DFT results

formula, case, functional, remark, vacuum level difference between the polar faces (positive minus negative) [eV]
a free-standing (101) film of 8 cation layers cut from polar orthorhombic (Pca21) ZrO2, "polar axis c, with 1 × (O added as a peroxide) on each face per 37 Å² cell", HSE06 on r2SCAN+rVV10 geometries, not checked against measurements; it may have no barrier to the lower form; only metastable, -3.09